{"formula": "V⁻ + Br channel of DEA to gaseous VBr", "xc": "PBE0-D3(BJ)//ωB97X-D3(BJ)", "remark": "not checked against measurements; includes a large, rough spin-orbit shift", "thermochemical threshold energy at 0 K [eV]": 3.30}
{"formula": "pristine Mo(110)", "case": "Zn atom (bonded to 2 C, and to 4 Mo of the surface) of intact adsorbed ZnEt2, surface coverage 0.89 nm⁻²", "xc": "PBEsol ΔSCF on r2SCAN+rVV10 geometries", "remark": "its lab check passed, but had no case like this; its calibration, in a metal, may not carry over; at best metastable, as a reacted form is lower", "core-level Zn 2p3/2 binding energy (from the Fermi level, calibrated to one measured line) [eV]": 1021.19}
{"formula": "dissociative attachment of an electron to an isolated In(O2CH) molecule yielding O2CH⁻ and atomic In", "xc": "B2GP-PLYP-D3(BJ)//ωB97X-D3(BJ)", "remark": "not checked against measurements", "thermochemical threshold energy at 0 K [eV]": 1.05}
{"formula": "an isolated pair of neutral Ca and Rh atoms", "case": "lowest electronic state found", "xc": "scalar-relativistic r2SCAN", "highest occupied orbital energy (1.2 Å apart) [eV]": -3.06, "highest occupied orbital energy (1.3 Å apart) [eV]": -2.97, "highest occupied orbital energy (1.4 Å apart) [eV]": -2.94, "highest occupied orbital energy (1.5 Å apart) [eV]": -2.99, "highest occupied orbital energy (1.6 Å apart) [eV]": -3.09, "highest occupied orbital energy (1.8 Å apart) [eV]": -3.34}
{"formula": "c-silicon", "case": "silver-hydrogen pair (Ag(Si)–H(i)), charge +1, spin 1/2, about C1 symmetry, nucleus: Si with 4 Si at 2.35 to 2.36 Å, 3.74 Å from the atom with the most spin", "xc": "HSE06", "remark": "the isotropic part lacks core polarization", "principal ²⁹Si hyperfine value (smallest in size) [MHz]": -11.6, "principal ²⁹Si hyperfine value (middle in size) [MHz]": -12.1, "principal ²⁹Si hyperfine value (largest in size) [MHz]": -25.1}
{"formula": "N atom transfer from adsorbed CH2N to the Si-terminated Mo5Si3(110) surface, leaving CH2*", "xc": "harmonic transition-state theory on r2SCAN+rVV10//rev-vdW-DF2", "remark": "the same calculation in rev-vdW-DF2 missed its lab check on barriers", "log10 of the forward rate constant in s⁻¹ (200 °C)": -2.1, "log10 of the forward rate constant in s⁻¹ (300 °C)": 0.5, "log10 of the forward rate constant in s⁻¹ (400 °C)": 2.4, "log10 of the backward rate constant in s⁻¹ (300 °C, per site at unit coverages)": -2.3}
{"formula": "V–Ag pair (neutral atoms, isolated)", "case": "lowest electronic state found, head-on collision, vs. center-of-mass energy", "xc": "scalar-relativistic CCSD(T)", "remark": "not checked against measurements", "distance of closest approach (at 10 eV) [Å]": 1.578, "distance of closest approach (at 30 eV) [Å]": 1.328, "distance of closest approach (at 100 eV) [Å]": 1.050, "distance of closest approach (at 300 eV) [Å]": 0.817, "distance of closest approach (at 1000 eV) [Å]": 0.601, "distance of closest approach (at 3000 eV) [Å]": 0.4172}
{"formula": "IGZO", "sg": "P2/m, monoclinic", "case": "native gallium interstitial, Ga and Zn ordered in rows, charge +2, spin 1/2, about Cs symmetry, nucleus: O with 1 Zn at 2.04 Å and 3 In at 2.10 to 2.16 Å, 2.1 Å from the atom with the most spin, mean of 2 alike", "xc": "r2SCAN on HSE06 geometries", "remark": "this charge is never the stable one", "net spin on the atom (in its Voronoi cell) [electrons]": 0.075}
{"formula": "a-Rh20Al80", "case": "prepared by the melt-quenching technique", "xc": "r2SCAN on PBEsol geometries", "remark": "a learned potential made the glass", "density of states at the Fermi level [states/(eV atom)]": 0.28}
{"formula": "reaction IrO(Cp)* → Ir(Cp)* + O* on Ir(111)", "xc": "r2SCAN+rVV10//rev-vdW-DF2", "remark": "the same calculation in rev-vdW-DF2 missed its lab check; the barrier may be far too high, as the path may not begin at the reactant's lowest pose", "activation barrier from the adsorbed reactant [eV]": 0.61}
{"formula": "gas-phase dissociative ionization e⁻ + SiMe2(NC4H8) → SiMe(NC4H8)⁺ + CH3 + 2 e⁻", "case": "ligand: pyrrolidino", "xc": "ωB97M-V//ωB97X-D3(BJ)", "remark": "not checked against measurements", "thermochemical threshold energy at 0 K [eV]": 9.42}
{"formula": "hydrogen-covered (100) face of Si0.5Ge0.5 (2×1 phase, one H bound to each dimer atom)", "case": "band of the bend of GeH bonded to two Ge and Si (mixed with the bend of GeH bonded to Ge and two Si; 2 modes per cell), cell covering 1.2 square nanometres", "xc": "PBEsol", "remark": "not checked against measurements; one random arrangement of the alloy", "infrared intensity (per cell, field normal to the surface) [km/mol]": 0.3}
{"formula": "aluminum (111) surface, bare before adsorption, with 10.9 × 10¹⁴ F atoms/cm² adsorbed", "case": "reaction 1/2 F2(g) → F(surface), simulation cell with a 0.83 nm² cross-section parallel to the surface", "xc": "rev-vdW-DF2//r2SCAN+rVV10", "remark": "r2SCAN+rVV10 missed its lab check; a rebuilt layer, which a real surface needn't reach", "mean reaction energy (from zero up to this coverage) [eV]": -4.43, "mean reaction energy (from 7.3 per nm² up to this coverage) [eV]": -4.50}
{"formula": "wurtzite GaN with 33.3% La on the cation sublattice", "case": "zero pressure, one Ga32La16N48 SQS, single-domain state", "xc": "r2SCAN", "remark": "not checked against measurements", "piezoelectric constant e33 [C/m²]": 0.95, "piezoelectric constant e31 [C/m²]": -0.95, "piezoelectric constant e15 [C/m²]": -0.68, "piezoelectric constant e31,f of a clamped film [C/m²]": -1.40}
{"formula": "disilicon dinitride oxide", "sg": "Cmc2_1, orthorhombic", "case": "aluminum-hydrogen pair (Al(Si)–H(i)), charge -1, spin 1/2, about C1 symmetry, nucleus: H with 2 O at 2.39 to 2.46 Å and 2 N at 2.46 to 2.55 Å, part of the defect and with the most spin", "xc": "HSE06", "remark": "this charge is never the stable one", "isotropic ¹H hyperfine coupling a [MHz]": 1409, "axial ¹H hyperfine coupling b (A∥ = a + 2b) [MHz]": -0.90, "net spin on the atom (in its Voronoi cell) [electrons]": 0.848, "net s spin on the atom (in its PAW sphere) [electrons]": 0.377}
{"formula": "Si–N bond cleavage by aqueous OH⁻ in the silicon nitride cluster model SiF3-N(SiH3)2", "case": "3 extra explicit H2O, [etchant] = 1 M, associative pathway", "xc": "LC-ωPBE-D3(BJ)/SMD//B3LYP-D4", "remark": "this method missed its lab check", "Gibbs energy of the reactant complex relative to the separated reactants (25 °C) [kJ/mol]": 35.9, "Gibbs energy of the first intermediate relative to the separated reactants (adduct, 25 °C) [kJ/mol]": -76.2, "Gibbs energy of the second transition state relative to the separated reactants (Si-O forms, 25 °C) [kJ/mol]": -31.7, "Gibbs energy of the second intermediate relative to the separated reactants (adduct, 25 °C) [kJ/mol]": -36.7, "Gibbs energy of the third transition state relative to the separated reactants (Si-N breaks and 2 H transfers, 25 °C) [kJ/mol]": 3.0, "Gibbs energy of the product complex relative to the separated reactants (25 °C) [kJ/mol]": -93.2}
{"formula": "HCl-exposed hydroxylated m-ZrO2(-111) (starting surface 4.5 bridging OH/nm², HCl uptake 1.5 per nm²)", "case": "removal of one surface atom as H2O(g), simulation cell with a 1.33 nm² cross-section parallel to the surface", "xc": "HSE06//r2SCAN+rVV10", "remark": "not checked against measurements; a rebuilt layer, which a real surface needn't reach; an upper bound", "removal energy (at the easiest site found, with any ligands taken from the surface) [eV]": 1.03}
{"formula": "NH2 adsorbed on amorphous SiO2 with 2.1 OSiMe3 and 2.1 OH per nm²", "case": "coverage 0.69 per nm², intact", "xc": "HSE06-D3//r2SCAN+rVV10", "remark": "not checked against measurements; distant slab atoms move, so it may depend on the cell's size; one small patch, and a learned potential made the glass; the surface is metastable, as it has a lower form; at best metastable, as a reacted form is lower in r2SCAN+rVV10", "adsorption energy (negative if bound) [eV]": -0.59}
{"formula": "beta-silicon nitride", "case": "arsenic dopant on a nitrogen site, charge -3, spin 1/2, on the N site with 3 Si at a mean 1.74 Å, about C1 symmetry, nucleus: Si with 3 N at 1.80 to 1.98 Å and 1 As at 2.28 Å, 2.28 Å from the atom with the most spin", "xc": "r2SCAN on HSE06 geometries", "remark": "this charge is never the stable one; the isotropic part lacks core polarization", "isotropic ²⁹Si hyperfine coupling a [MHz]": -159, "axial ²⁹Si hyperfine coupling b (A∥ = a + 2b) [MHz]": -13.5}
{"formula": "reaction CN* → C* + N* on Si-terminated MnP-type RhSi(011) (axes b < a < c)", "xc": "rev-vdW-DF2", "remark": "not checked against measurements", "reaction energy (each species adsorbed separately) [eV]": 1.93}
{"formula": "ion-pair process e⁻ + CoBr(CO)2 → [CoBr(CO)]⁻ + [CO]⁺ + e⁻ (gas phase)", "xc": "B2GP-PLYP-D3(BJ)//ωB97X-D3(BJ)", "remark": "not checked against measurements", "thermochemical threshold energy at 0 K [eV]": 13.67}
{"formula": "amorphous SiCN:H with a hydrogen content of 39 at.% (simulation cell Si36N22C28H54)", "case": "reaction Si-C + HF → Si-F + H-C of one molecule with one Si-C bond, one site picked for a low-lying TS, d(Si–C) = 1.92 Å, attacked Si bound to 2 N + 2 C, leaving C to 1 H + 3 Si, ∠Si–C–X = 93°, 102°, 146°", "xc": "rev-vdW-DF2 on r2SCAN+rVV10 geometries", "remark": "not checked against measurements; the glass is a bond-switching model", "energy of the molecule beside the bond before it reacts (relative to the free gas and the empty glass) [eV]": -0.32}
{"formula": "the reaction CH3CHNCH3* → CH3CNCH3* + H* on Al/Rh-terminated RhAl(110)", "xc": "harmonic transition-state theory on r2SCAN+rVV10//rev-vdW-DF2", "remark": "the same calculation in rev-vdW-DF2 missed its lab check on barriers", "log10 of the forward rate constant in s⁻¹ (200 °C)": 13.0, "log10 of the forward rate constant in s⁻¹ (300 °C)": 13.1, "log10 of the forward rate constant in s⁻¹ (400 °C)": 13.1, "log10 of the backward rate constant in s⁻¹ (300 °C, per site at unit coverages)": 5.7, "log10 of the reaction probability per collision from the gas (300 °C)": 0.0}
{"formula": "the fcc Cu(111) / B20 PtAl(001) junction", "case": "listed from the bottom up, matched at 17:4 surface cells, strained by up to 1.9%, each crystal's close-packed rows turned from the last one's by 6°", "xc": "r2SCAN + Landauer transport", "remark": "this method missed its lab check on sharp joins of pure metals; an idealized interface", "specific resistance [fΩ m²]": 6.68, "mean electron reflection probability (incident from the lower Cu) [%]": 90.6, "mean electron reflection probability (incident from the upper PtAl) [%]": 49.5, "Landauer conductance per area [×10¹⁵ S/m²]": 0.1048}
{"formula": "vapor-phase conversion of Co(CO)3 into CoH(OH)(CO)3 via H2O oxidative addition", "xc": "CCSD(T)//ωB97X-D3(BJ)", "remark": "the same calculation in ωB97M-V missed its lab check on activation energies; a large T1 diagnostic; its basis overbinds saddles with such heavy atoms, so the barrier is probably too low", "activation enthalpy at 298 K (from separated reactants, doublet path) [kJ/mol]": 67.9}
{"formula": "C", "sg": "Fd-3m", "case": "Pd on C's site, charge +2, no free-carrier scattering, 1e20 defects/cm³", "xc": "HSE06 (partly with r2SCAN force constants) + T-matrix and Boltzmann transport", "remark": "the same calculation in r2SCAN missed its lab check on dopants that give free carriers; from a small supercell, whose images affect the defect strongly", "lattice thermal conductivity at 300 K (with only the defect's mass change) [W/(m K)]": 582, "lattice thermal conductivity at 300 K (with only the defect's force-constant change) [W/(m K)]": 964}
{"formula": "O vacancy with added S near the amorphous HfO2/amorphous In2O3 interface", "case": "depth in a-HfO2 = 1.0 Å, relative to interface 1", "xc": "TASK", "remark": "one site in one model; one charge is only metastable; the same calculation in HSE06 missed its lab check", "transition level above valence band of amorphous In2O3 (+3/+2) [eV]": -0.23, "transition level above valence band of amorphous In2O3 (+2/+1) [eV]": 2.25}
{"formula": "SiCl2OCH(CH3)2/Ti5Si3(0001) with mixed Si/Ti termination", "xc": "rev-vdW-DF2", "remark": "the program warned about an electronic state", "net Bader charge on the adsorbate [e]": -0.84, "work function change on adsorption (one adsorbate per 1.44 nm²) [eV]": -0.43, "highest harmonic wavenumber of the adsorbate [cm-1]": 3023}
{"formula": "bare monoclinic HfO2(-111)", "case": "surface Hf atom (bonded to 6 O, and to S of the adsorbate; 1.3 Å below the adsorbate-free surface's top heavy atom) beside reacted H2S (split into SH (on Hf) and H (on O)), coverage 0.76 per nm²", "xc": "PBEsol ΔSCF on r2SCAN+rVV10 geometries", "remark": "its lab check passed, but had no case like this; other products may be lower; less sure for a transition metal in a compound", "core-level Hf 4f7/2 binding-energy shift (relative to the substrate's own line) [eV]": -0.10}
{"formula": "reaction MeCpH* → (MeCp)* + H* on Rh(211)", "case": "MeCpH: 1-methylcyclopentadiene", "xc": "r2SCAN+rVV10//rev-vdW-DF2", "remark": "the same calculation in rev-vdW-DF2 missed its lab check; the slab's lower magnetic state isn't used", "activation barrier from the adsorbed reactant [eV]": 0.60, "energy of the transition state relative to the gas-phase reactant [eV]": -2.65}
{"formula": "FeB-type HfSi", "sg": "Pnma", "xc": "PBEsol", "remark": "not checked against measurements", "Fermi surface area summed over both spins [Å⁻²]": 10.0, "mean Fermi velocity [×10⁵ m/s]": 5.43, "density of states at the Fermi level [states/(eV atom)]": 0.199}
{"formula": "reaction of [Co(NH3)5(H2O)]²⁺ with NH3 in water to give [Co(NH3)6]²⁺ and H2O", "xc": "r2SCAN-D4/SMD//B3LYP-D4 with no outer waters", "remark": "the same calculation in ωB97M-V/SMD missed its lab check; the method's mean absolute error on like measurements is 8.8 log units", "log10 of the binding constant at 25 °C": 1.7}